Computed values

According to r²SCAN+rVV10, (H3O)2H2P2O6 (Pccn) has an effective electron mass in the b direction of 0.90 m0, an electron effective mass m_e* along the c direction of 1.1 m0 and a m_e* along a of 2.3 m0.